the reaction cyclo[C(CH2)CHCHCHCH]* → cyclo[C(CH2)CCHCHCH]* + H* on Al-terminated D023-ZrAl3(110) by harmonic transition-state theory on RPBE//rev-vdW-DF2 -> log10 of the forward rate coefficient in s⁻¹ at 200 °C -1.0, log10 of the forward rate coefficient in s⁻¹ at 300 °C 1.3, log10 of the forward rate coefficient in s⁻¹ at 400 °C 3.0, log10 of the backward rate constant in site⁻¹ s⁻¹ at 300 °C and unit coverages 6.0, log10 of the reactive sticking coefficient at 300 °C -7.4
the reaction HCl* → Cl* + H* on Al-terminated Al3Ta(110) precovered with 9.3 C per nm², 1.4 nm² cell by harmonic transition-state theory on RPBE//rev-vdW-DF2 (remark: the surface itself rearranges; an adsorbed state may be short-lived; the layer has a lower arrangement that the search missed; the barrier may be far too high, as the path may not begin at the reactant's lowest pose; the layer rearranges into a higher form than its reference, and a lower one may exist; the search may have missed a lower arrangement of the layer; may include a further rebuilding of the surface) -> log10 of the forward rate coefficient in s⁻¹ at 200 °C 7.3, log10 of the forward rate coefficient in s⁻¹ at 300 °C 8.2, log10 of the forward rate coefficient in s⁻¹ at 400 °C 8.8
reaction Me-amd* → CH3NC(CH3)NCH2* + H* on Ni/Si-terminated NiSi(010) (axes b < a < c), Me-amd: N,N'-dimethylacetamidinate by harmonic transition-state theory on RPBE//rev-vdW-DF2 (remark: the barrier may be too low, as DFT didn't follow the whole path) -> log10 of the forward rate coefficient in s⁻¹ at 200 °C -1.4, log10 of the forward rate coefficient in s⁻¹ at 300 °C 1.1, log10 of the forward rate coefficient in s⁻¹ at 400 °C 2.8, log10 of the backward rate constant in site⁻¹ s⁻¹ at 300 °C and unit coverages -1.2
adsorbed Al(C2H5)3 splitting into adsorbed Al(C2H5)2 and C2H5 on the η2-CuAl(001) slab (Al/Cu-terminated, axes b < c < a) by harmonic transition-state theory on RPBE//rev-vdW-DF2 (remark: the saddle has no imaginary mode on a rigid slab) -> log10 of the forward rate coefficient in s⁻¹ at 200 °C 12.3, log10 of the forward rate coefficient in s⁻¹ at 300 °C 12.3, log10 of the forward rate coefficient in s⁻¹ at 400 °C 12.3, log10 of the backward rate constant in site⁻¹ s⁻¹ at 300 °C and unit coverages 7.9, log10 of the reactive sticking coefficient at 300 °C -4.9
the reaction cyclo[CH2CHCHCHCHCH]* → C6H6* + H* on Rh(100) by harmonic transition-state theory on rev-vdW-DF2 (remark: this method missed its lab check on barriers; the saddle is mainly another motion than the bond's breaking) -> log10 of the forward rate coefficient in s⁻¹ at 200 °C 10.7, log10 of the forward rate coefficient in s⁻¹ at 300 °C 11.0, log10 of the forward rate coefficient in s⁻¹ at 400 °C 11.2, log10 of the backward rate constant in site⁻¹ s⁻¹ at 300 °C and unit coverages 2.4
decomposition of *CH3OH to *CH3 and *OH on CH2CHCHCH2-modified Mo(110) (CH2CHCHCH2 coverage 1.8 nm⁻²), 1.12 nm² surface supercell by harmonic transition-state theory on optB88-vdW//rev-vdW-DF2 (remark: the same calculation in rev-vdW-DF2 missed its lab check on clean surfaces' barriers; the layer has a lower arrangement that the search missed) -> log10 of the forward rate coefficient in s⁻¹ at 200 °C 5.0, log10 of the forward rate coefficient in s⁻¹ at 300 °C 6.6, log10 of the forward rate coefficient in s⁻¹ at 400 °C 7.7, log10 of the backward rate constant in site⁻¹ s⁻¹ at 300 °C and unit coverages -10.1
reaction Ru(CH2CHCHCH2)(PhEt)* → Ru(CH2CHCHCH)(PhEt)* + H* on Ru(10-15) precovered with 1.2 PhEt per nm², 1.69 nm² cell, PhEt: ethylbenzene by harmonic transition-state theory on optB88-vdW//rev-vdW-DF2 (remark: the same calculation in rev-vdW-DF2 missed its lab check on clean surfaces' barriers; an adsorbate's ring lies on the surface, and has nearly left its metal; may be too fast, as any rise to the separated fragments isn't counted) -> log10 of the forward rate coefficient in s⁻¹ at 200 °C 8.2, log10 of the forward rate coefficient in s⁻¹ at 300 °C 9.0, log10 of the forward rate coefficient in s⁻¹ at 400 °C 9.6
Co(CO)3(NO)* → Co(CO)2(NO)* + CO* over CoSi(100) terminated by Co and Si, CO precoverage 3.4 nm⁻², 1.17 nm² surface supercell by harmonic transition-state theory on r2SCAN+rVV10//rev-vdW-DF2 (remark: the same calculation in rev-vdW-DF2 missed its lab check on clean surfaces' barriers; an adsorbed state may be short-lived; it may split as it lands; no saddle, as the path falls straight to the products; the slab's lower magnetic state isn't used; may be too fast, as any rise to the separated fragments isn't counted; further bonds break past the saddle) -> log10 of the forward rate coefficient in s⁻¹ at 200 °C 12.7, log10 of the forward rate coefficient in s⁻¹ at 300 °C 12.7, log10 of the forward rate coefficient in s⁻¹ at 400 °C 12.7
(CH3)2NNH2* decomposition to CH3N(CH2)NH2* and H* on the (111) face of iridium carrying 3.1 acetylacetonate groups per square nanometer, 1.61 nm² cell, acac: acetylacetonate by harmonic transition-state theory on RPBE//rev-vdW-DF2 (remark: the layer has a lower arrangement that the search missed; the layer rearranges into a higher form than its reference, and a lower one may exist; the search may have missed a lower arrangement of the layer; may be too fast, as any rise to the separated fragments isn't counted; the reactant is unbound in this method, so this means little) -> log10 of the forward rate coefficient in s⁻¹ at 200 °C -14.0, log10 of the forward rate coefficient in s⁻¹ at 300 °C -9.7, log10 of the forward rate coefficient in s⁻¹ at 400 °C -6.8
the reaction Al(acac)Cl* → Al(acac)* + Cl* on Al/Ru-terminated RuAl(110), acac: acetylacetonate by harmonic transition-state theory on r2SCAN+rVV10//rev-vdW-DF2 (remark: the same calculation in rev-vdW-DF2 missed its lab check on barriers; the slab's lower magnetic state isn't used) -> log10 of the forward rate coefficient in s⁻¹ at 200 °C 7.1, log10 of the forward rate coefficient in s⁻¹ at 300 °C 8.6, log10 of the forward rate coefficient in s⁻¹ at 400 °C 9.6, log10 of the backward rate constant in site⁻¹ s⁻¹ at 300 °C and unit coverages 12.5
decomposition of CoCl2* to CoCl* + Cl* over silicon-terminated CoSi2(111) with preadsorbed iodine (6.3 atoms/nm²), 1.12 nm² surface supercell by harmonic transition-state theory on optB88-vdW//rev-vdW-DF2 (remark: the same calculation in rev-vdW-DF2 missed its lab check on clean surfaces' barriers; the layer rearranges into a lower form than its reference; the layer has a lower arrangement that the search missed; the saddle has no imaginary mode on a rigid slab; counts from the reactant's rearranged layer; the top may be too high, as its layer is in a higher form than the reactant's) -> log10 of the forward rate coefficient in s⁻¹ at 200 °C 2.6, log10 of the forward rate coefficient in s⁻¹ at 300 °C 4.4, log10 of the forward rate coefficient in s⁻¹ at 400 °C 5.7
the reaction Si2H6* + F* → SiH3SiH2* + HF* on Si-terminated tetragonal MoSi2(112) precovered with 14.5 F per nm², 1.24 nm² cell by harmonic transition-state theory on RPBE//rev-vdW-DF2 (remark: the surface itself rearranges; the layer rearranges into a lower form than its reference; the layer has a lower arrangement that the search missed; the barrier may be too high, as the path starts above the reactants' lowest state; the layer rearranges into a higher form than its reference, and a lower one may exist; may include a further rebuilding of the surface) -> log10(kf/s⁻¹) at 200 °C, per site at unit coverages -21.7, log10(kf/s⁻¹) at 300 °C, per site at unit coverages -15.7, log10(kf/s⁻¹) at 400 °C, per site at unit coverages -11.6
reaction Al(iPr-amd)Cl2* → Al(iPr-amd)Cl* + Cl* on Al/Cu-terminated θ-CuAl2(101), iPr-amd: N,N'-diisopropylacetamidinate by harmonic transition-state theory on RPBE//rev-vdW-DF2 (remark: the reactant is unbound in this method, so this means little) -> log10 of the forward rate coefficient in s⁻¹ at 200 °C 11.9, log10 of the forward rate coefficient in s⁻¹ at 300 °C 12.1, log10 of the forward rate coefficient in s⁻¹ at 400 °C 12.2
NiCl2* dissociation to NiCl* and Cl* on the Al/Ni-terminated NiAl(110) surface at a preadsorbed CH3CH(CH2)CH3 coverage of 3.2 nm⁻², 0.94 nm² surface supercell by harmonic transition-state theory on optB88-vdW//rev-vdW-DF2 (remark: the same calculation in rev-vdW-DF2 missed its lab check on clean surfaces' barriers; it may split as it lands) -> log10 of the forward rate coefficient in s⁻¹ at 200 °C 8.5, log10 of the forward rate coefficient in s⁻¹ at 300 °C 9.3, log10 of the forward rate coefficient in s⁻¹ at 400 °C 9.9
the reaction Ni(CO)4* → Ni(CO)3* + CO* on Si-terminated NiSi2(111) precovered with 5.2 I per nm², 1.15 nm² cell by harmonic transition-state theory on rev-vdW-DF2 (remark: this method missed its lab check on clean surfaces' barriers; only an estimate, as no saddle converged; may be too fast, as any rise to the separated fragments isn't counted) -> log10 of the forward rate coefficient in s⁻¹ at 200 °C 1.1, log10 of the forward rate coefficient in s⁻¹ at 300 °C 2.7, log10 of the forward rate coefficient in s⁻¹ at 400 °C 3.8, log₁₀ of the reaction probability per gas-surface collision at 300 °C, without blocking by the layer -10.8
cleavage of chlorine from surface-bound AlCl2F, with AlClF and Cl both staying adsorbed, on Ni2Al3(10-11) terminated by aluminum by harmonic transition-state theory on RPBE//rev-vdW-DF2 -> log10 of the forward rate coefficient in s⁻¹ at 200 °C 8.3, log10 of the forward rate coefficient in s⁻¹ at 300 °C 9.1, log10 of the forward rate coefficient in s⁻¹ at 400 °C 9.7, log10 of the backward rate constant in site⁻¹ s⁻¹ at 300 °C and unit coverages 9.0, log10 of the reactive sticking coefficient at 300 °C 0.0